{"formula": "Mg₄La₂PtPd", "sg": "Amm2", "xc": "DFT-HSE06", "density of states within about 0.4 eV of the Fermi level [states/eV per atom]": 0.461}
{"formula": "Ga₃Al₂P₃Sb₂", "sg": "R3m", "xc": "r2SCAN+D3(BJ)+SOC", "density of states within about 0.4 eV of the Fermi level [states/eV per atom]": 0.026}
{"formula": "ScZrTaO6", "sg": "P42nm", "case": "(100) surface, 4.8 Å film", "xc": "WC", "electron affinity [eV]": 3.63}
{"formula": "ordered Sb₂Se₁.₅Te₁.₅", "sg": "Cm", "xc": "PET-OMAD-S (machine-learned potential)", "remark": "doubtful: it includes the strain energy of another functional's geometry", "energy of formation [eV per atom]": -0.20}
{"formula": "In₄GaAl₂P₇", "sg": "Imm2", "case": "S_P (site 3 of 7), 1 in 14", "xc": "DFT-HSE06", "calculated widest gap near the Fermi level [eV]": 1.706, "calculated gap between filled and empty levels [eV]": 0.000}
{"formula": "Cd₂OS", "sg": "Pnma", "case": "Cu_Cd (4-fold site), 1 in 16", "xc": "DFT-r2SCAN", "net spin moment of the cell [μB]": 1, "largest spin moment on one atom [μB]": 0.514}
{"formula": "La₂PdZn (010) surface", "sg": "P2₁/m", "case": "9.2 Å film", "xc": "DFT-HSE06", "density of states within about 0.2 eV of the Fermi level [states/eV per atom]": 0.605}
{"formula": "ordered Mg₀.₂Cd₀.₈O (001) surface", "sg": "I4/mmm", "case": "11.5 Å film", "xc": "DFT-HSE06", "calculated band gap [eV]": 1.31}
{"formula": "RbKAu₂S₂", "sg": "Amm2", "case": "P_S (6-fold site), 1 in 8", "xc": "DFT-PBEsol", "substitution energy [eV]": 1.64}
{"formula": "ScSb₅Se₃Te₆", "sg": "Cm", "case": "2D form, 1 layer", "xc": "r2SCAN+D3(BJ)", "remark": "doubtful", "electron affinity [eV]": 4.28}
{"formula": "Hf2Sn2PtSe10", "sg": "Cm", "case": "sheet, 1 layer", "xc": "rVV10", "cleavage energy [J/m²]": 0.39}
{"formula": "orthorhombic CaTiO₃", "sg": "Pnma", "xc": "GW (G0W0@r2SCAN)", "calculated widest gap near the Fermi level [eV]": 4.072, "calculated gap between filled and empty levels [eV]": 4.072, "experimental value": "band gap = 3.5 eV (perovskite, approximate)"}
{"formula": "Tl2ZnF4", "sg": "I4/mmm", "case": "(100) surface, 4.1 Å film", "xc": "DFT-r2SCAN", "electron affinity [eV]": 2.06}
{"formula": "Ta₂Ru", "sg": "P-3m1", "case": "Hf_Ta (next to 5 Ru and 3 Ta), 1 in 24", "xc": "r2SCAN+SOC", "remark": "doubtful: it includes the strain energy of another functional's geometry", "substitution energy [eV]": -0.18}
{"formula": "Ti2Cu3Al3", "sg": "Pmmm", "case": "Sn substituting for Al (site 2 of 3), 1 in 12", "xc": "DFT-HSE06", "remark": "doubtful: it includes the strain energy of another functional's geometry", "substitution energy [eV]": -0.14}
{"formula": "Cd₄Zn₄S₅Te₃", "sg": "P3m1", "case": "V_S[0] (site 1 of 5), 48-atom cell, from the pure elements", "xc": "DFT-r2SCAN", "defect formation energy [eV]": 3.16}